B2GP-PLYP-D3(BJ)//ωB97X-D3(BJ) gives gaseous CoCp(CO)2 (name: dicarbonyl(cyclopentadienyl)cobalt) (remark: this method's mean absolute error is over its lab check's limit; the double hybrid and the other functionals disagree) an adiabatic ionization energy of 8.16 eV. r2SCAN-D4//ωB97X-D3(BJ) gives gaseous CF3CH2CHF2 (name: 1,1,1,3,3-pentafluoropropane) (remark: the ion is at best metastable) an adiabatic ionization energy of 11.60 eV. B2GP-PLYP-D3(BJ)//ωB97X-D3(BJ) predicts that gaseous RhF3 (name: rhodium trifluoride) (remark: not checked against measurements; a ground state's spin is unsure) has an adiabatic ionization energy of 11.42 eV and an adiabatic electron affinity of 3.53 eV. B2GP-PLYP-D3(BJ)//ωB97X-D3(BJ) predicts that gaseous Mo(CO)5(N2) (name: pentacarbonyl(dinitrogen)molybdenum) (remark: not checked against measurements) has an adiabatic ionization energy of 8.32 eV, a vertical electron affinity of 0.29 eV, an adiabatic electron affinity (the anion is in loosely held pieces) of 1.09 eV and an anion vertical detachment energy (the anion is in loosely held pieces) of 2.17 eV. B2GP-PLYP-D3(BJ)//ωB97X-D3(BJ) predicts that gaseous IrOCl3 (name: trichlorooxoiridium) (remark: not checked against measurements) has an adiabatic ionization energy of 10.08 eV and a vertical electron affinity of 2.68 eV. B2GP-PLYP-D3(BJ)//ωB97X-D3(BJ) predicts that gaseous SeHMe (name: hydrido(methyl)selenium) (remark: not checked against measurements) has an adiabatic ionization energy of 8.87 eV. B2GP-PLYP-D3(BJ)//ωB97X-D3(BJ) predicts that gaseous Se(NEtMe)(OH) (name: (ethylmethylamido)(hydroxo)selenium) (remark: not checked against measurements; the ion is at best metastable) has an adiabatic ionization energy of 7.63 eV. ωB97M-V//ωB97X-D3(BJ) predicts that gaseous CF3CF2CFCF2CF3 (remark: not checked against measurements) has an adiabatic ionization energy (the cation is rearranged) of 9.25 eV. r2SCAN-D4//ωB97X-D3(BJ) predicts that gaseous PH2F (name: fluorophosphine) (remark: not checked against measurements) has an adiabatic ionization energy of 9.77 eV. CCSD(T)//ωB97X-D3(BJ) gives gaseous CrS3 (name: chromium trisulfide) (remark: not checked against measurements; a large triples correction) an adiabatic ionization energy (the cation is rearranged) of 7.99 eV. ωB97M-V//ωB97X-D3(BJ) gives gaseous (CH3)2CHNCNCH(CH3)2 (remark: not checked against measurements) an adiabatic ionization energy of 8.32 eV. PBE0-D3(BJ)//ωB97X-D3(BJ) gives gaseous Pt(CO)4 (name: tetracarbonylplatinum) an adiabatic ionization energy of 8.35 eV. ωB97M-V//ωB97X-D3(BJ) predicts that gaseous InI (name: indium monoiodide) (remark: not checked against measurements; the ion may have a lower form) has an adiabatic ionization energy of 8.75 eV. B2GP-PLYP-D3(BJ)//ωB97X-D3(BJ) predicts that gaseous PH2(CF3) (name: (trifluoromethyl)phosphine) (remark: not checked against measurements) has an adiabatic ionization energy of 10.16 eV. r2SCAN-D4//ωB97X-D3(BJ) gives gaseous C3H8 (name: propane) an adiabatic ionization energy of 10.42 eV. ωB97M-V//ωB97X-D3(BJ) gives gaseous Ga(CH2Ph)Cl2 (name: (benzyl)dichlorogallium) (remark: not checked against measurements) an adiabatic ionization energy of 8.42 eV, an adiabatic electron affinity of 1.40 eV and an anion vertical detachment energy of 2.59 eV. ωB97M-V//ωB97X-D3(BJ) gives gaseous AlH2(SMe2) (name: (dimethyl sulfide)dihydridoaluminium) (remark: not checked against measurements) an adiabatic ionization energy of 5.38 eV. PBE0-D3(BJ)//ωB97X-D3(BJ) predicts that gaseous NCl3 (name: nitrogen trichloride) (remark: not checked against measurements) has an adiabatic ionization energy of 9.38 eV, a vertical electron affinity of 1.14 eV, an adiabatic electron affinity (the anion is much stretched) of 2.48 eV and an anion vertical detachment energy (the anion is much stretched) of 3.62 eV. r2SCAN-D4//ωB97X-D3(BJ) predicts that gaseous Cu(OMe)2 (name: dimethoxocopper) (remark: not checked against measurements; a ground state's spin is unsure) has an adiabatic ionization energy of 8.58 eV. ωB97M-V//ωB97X-D3(BJ) predicts that gaseous [CuH]2 (name: copper monohydride dimer) (remark: not checked against measurements) has an adiabatic ionization energy (the cation is rearranged) of 7.80 eV, a vertical electron affinity of 1.27 eV, an adiabatic electron affinity of 1.34 eV and an anion vertical detachment energy of 1.42 eV. CCSD(T)//ωB97X-D3(BJ) gives gaseous BClI2 (name: chlorodiiodoborane) (remark: not checked against measurements) an adiabatic ionization energy (the cation is rearranged) of 9.41 eV, a vertical electron affinity of 0.60 eV, an adiabatic electron affinity of 1.10 eV and an anion vertical detachment energy of 1.91 eV. ωB97M-V//ωB97X-D3(BJ) gives gaseous GeCl2(Me-amd) (name: dichloro(N,N'-dimethylacetamidinato)germanium) (remark: not checked against measurements) an adiabatic ionization energy of 5.82 eV. ωB97M-V//ωB97X-D3(BJ) gives gaseous TiEtCl (name: chloro(ethyl)titanium) (remark: not checked against measurements) an adiabatic ionization energy of 6.80 eV and a vertical electron affinity of 0.60 eV. ωB97M-V//ωB97X-D3(BJ) predicts that gaseous Fe(chd)(CO) (name: carbonyl(1,3-cyclohexadiene)iron) (remark: not checked against measurements; spin-contaminated) has an adiabatic ionization energy of 5.93 eV. PBE0-D3(BJ)//ωB97X-D3(BJ) predicts that gaseous Ru(OH)2 (name: dihydroxoruthenium) (remark: not checked against measurements; a ground state's spin is unsure) has an adiabatic ionization energy of 8.61 eV. B2GP-PLYP-D3(BJ)//ωB97X-D3(BJ) gives gaseous W(CO)2(PH3) (name: dicarbonyl(phosphine)tungsten) (remark: not checked against measurements; a ground state's spin is unsure) an adiabatic ionization energy of 7.26 eV. CCSD(T)//ωB97X-D3(BJ) predicts that gaseous InCl2(OEt) (name: dichloro(ethoxo)indium) (remark: not checked against measurements; the ion is at best metastable) has an adiabatic ionization energy of 9.56 eV. B2GP-PLYP-D3(BJ)//ωB97X-D3(BJ) gives gaseous BMeF (name: fluoro(methyl)boron) an adiabatic ionization energy of 6.90 eV. ωB97M-V//ωB97X-D3(BJ) gives gaseous SbH(NCO) (name: hydrido(isocyanato)antimony) (remark: not checked against measurements) an adiabatic ionization energy of 8.27 eV. ωB97M-V//ωB97X-D3(BJ) gives gaseous AlH2(NCMe) (name: (acetonitrile)dihydridoaluminium) (remark: not checked against measurements) an adiabatic ionization energy of 5.38 eV. ωB97M-V//ωB97X-D3(BJ) predicts that gaseous PtO3 (name: platinum trioxide) (remark: the double hybrid and the other functionals disagree; spin-contaminated) has an adiabatic ionization energy of 10.95 eV. B2GP-PLYP-D3(BJ)//ωB97X-D3(BJ) gives gaseous Rh(Me-amd)(C2H4) (name: (N,N'-dimethylacetamidinato)(ethylene)rhodium) (remark: not checked against measurements) an adiabatic ionization energy of 6.53 eV, an adiabatic electron affinity of 0.71 eV and an anion vertical detachment energy of 1.69 eV.